Computed values

Compound  Space group  Case  Theory  Remark  Result  experimental value
zinc-blende GaP  F-43m  (110) surface, 9.6 Å film  LDA  -  surface energy γ 1.0 J/m2  surface energy = 1.9 J/m² (zinc-blende, (110) face)
InGa3Se3S  P3m1  Sn substituting for In, 1 in 4  r²SCAN  -  calculated maximum bandgap in the neighbourhood of the Fermi energy 0.505 eV; calculated energy gap between occupied and unoccupied states 0.000 eV  -
beta-silicon nitride  -  B substituting for Si (BSi), dopant: B, 8.33%  PBEsol  doubtful: the moment doesn't fit the electron count, so bands are partly filled on this k-mesh  calculated maximum bandgap in the neighbourhood of the Fermi energy 4.038 eV; calculated energy gap between occupied and unoccupied states 0.000 eV  undoped Si3N4 (amorphous): band gap = 5.0 eV (298 K)
HfSnO4  #65  (0 1 0) slab, 6.8 Å thick  MACE-MPA-0+D3(BJ) (machine-learned potential)  -  surface energy γ 1.2 J/m2  -
Sb4Se3Te3  #12  freestanding sheet, 1-layer  PBE+D3(BJ)  -  average distance from each atom to its closest neighbor 2.888 angstrom; thickness t measured between outermost atomic centres 7.259 angstrom; lattice parameter a 4.125 angstrom; cell parameter along the b axis 7.138 angstrom  -
D019 MoCo3  P63/mmc  (0001) surface, 6.1 Å film  r²SCAN  doubtful  DOS near EF (about ±0.2 eV) 0.846 states/eV per atom; degree of spin polarisation around EF -27.44 %; maximum site-projected spin moment 1.278 μB  -
Zr2TiC3  #71  -  PBEsol  doubtful: it includes the strain energy of another functional's geometry  formation energy per atom -0.9 eV per atom  -
InGaS3  #161  (11-20) slab, 6.4 Å thick  r2SCAN+D3(BJ)-ATM  doubtful: it includes the strain energy of another functional's geometry  surface energy γ 0.5 J/m2  -
PdNi  #187  (11-20) slab, 8.0 Å thick  r²SCAN  doubtful: it includes the strain energy of another functional's geometry  surface energy γ 1.6 J/m2  -
corundum-type gallium oxide  -  (0001) slab, 9.0 Å thick  PBE+D3(BJ)  -  electron affinity χ 4.1 eV  Ga2O3 (β): electron affinity = 4 eV (bulk)
La3Sn  #221  Bi substituting for Sn (BiSn), 1 out of 8  PW91  doubtful: it includes the strain energy of another functional's geometry  substitution energy -0.1 eV  -
BN (boron nitride)  -  Sn substituting for B (SnB) in a sheet, 1 out of 16  HSE06@PBE  -  calculated maximum bandgap in the neighbourhood of the Fermi energy 3.792 eV; calculated energy gap between occupied and unoccupied states 1.423 eV; cell spin magnetic moment 1 μB; maximum site-projected spin moment 0.192 μB  -
Na3Cl2I  #164  neutral H interstitial (H_i), +2.4% biaxial epitaxial strain on (0001) (ordered-phase indexing), 24-atom simulation cell  LDA  -  cell spin magnetic moment 1 μB; maximum site-projected spin moment 0.168 μB  -
AgTcO4 (silver pertechnetate)  #88  -  HSE06  -  calculated E_gap 2.2 eV  -
Hf2Ta3C5  #166  -  LDA  -  DOS near EF (about ±0.4 eV) 0.275 states/eV per atom  -
WSeS (tungsten sulfoselenide)  -  As substituting for Se (AsSe) in a sheet, dopant: As, 8.33%  PBEsol  -  thickness t measured between outermost atomic centres 3.344 angstrom; average bond length at the dopant site (3 nearest neighbors) 2.558 angstrom; relative change in area per atom -0.142 %  -